Computed values

4H-silicon carbide (P6_3mc, hexagonal), B–Sc defect pair (BSi–ScSi), 4H polytype, charge 0, on the Si site with 4 C at 1.88 to 1.89 Å, atom: B with 4 C at 1.61 to 1.84 Å, part of the defect / HSE06 ΔSCF on r2SCAN geometries (remark: such values missed their lab check, which had only other elements) / B 1s core-level shift with respect to B_Si in the -1 charge state 0.81 eV